Calculations on the gas-phase dissociation GaCl2(NH2) → GaCl(NH2) + Cl with ωB97M-V//ωB97X-D3(BJ) (remark: not checked against measurements) yield a bond dissociation energy at 0 K of 4.35 eV. Calculations on the gas-phase dissociation Mg(OH)(OMe) → Mg(OMe) + OH with r²SCAN-D4//ωB97X-D3(BJ) (remark: not checked against measurements) yield a bond dissociation energy at 0 K of 4.44 eV. With ωB97M-V//ωB97X-D3(BJ), we obtain for the dissociation of SO2Br into SOBr and O in the gas phase (remark: not checked against measurements) a bond dissociation energy at 0 K of 3.69 eV. With r²SCAN-D4//ωB97X-D3(BJ), we obtain for the dissociation of SiO2 into SiO and O in the gas phase (remark: not checked against measurements) a bond dissociation energy at 0 K of 4.58 eV. Calculations on the gas-phase dissociation Ru(EtCp)Et(CO)2 → Ru(EtCp)(CO)2 + C2H5 with ωB97M-V//ωB97X-D3(BJ) (remark: not checked against measurements) yield a bond dissociation energy at 0 K of 2.20 eV. With CCSD(T)//ωB97X-D3(BJ), we obtain for the dissociation of ZrF(OH)2 into Zr(OH)2 and F in the gas phase (remark: not checked against measurements; a ground state's spin is unsure) a bond dissociation energy at 0 K of 7.01 eV. Calculations on the gas-phase dissociation PCl2 → PCl + Cl with CCSD(T)//ωB97X-D3(BJ) (remark: not checked against measurements) yield a bond dissociation energy at 0 K of 3.23 eV. With CCSD(T)//ωB97X-D3(BJ), we obtain for the dissociation of Ru(O)H2 into RuH2 and O in the gas phase (remark: not checked against measurements; some of this molecule's thresholds have a large triples correction) a bond dissociation energy at 0 K of 5.14 eV. With ωB97M-V//ωB97X-D3(BJ), we obtain for the gas-phase dissociation Y(iPr-fmd) → Y + iPr-fmd (iPr-fmd: N,N'-diisopropylformamidinato) (remark: not checked against measurements; an atom's spin-orbit lowering may be too small) a bond dissociation energy at 0 K of 4.58 eV. With PBE0-D3(BJ)//ωB97X-D3(BJ), we obtain for the gas-phase dissociation ZrCl3(OSiMe3) → ZrCl2(OSiMe3) + Cl (remark: not checked against measurements) a bond dissociation energy at 0 K of 5.00 eV. With PBE0-D3(BJ)//ωB97X-D3(BJ), we obtain for the gas-phase dissociation IrI(CO)3 → Ir(CO)3 + I (remark: not checked against measurements) a bond dissociation energy at 0 K of 2.99 eV. With CCSD(T)//ωB97X-D3(BJ), we obtain for the dissociation of CClBr2I into CClBrI and Br in the gas phase (remark: not checked against measurements) a bond dissociation energy at 0 K of 2.22 eV.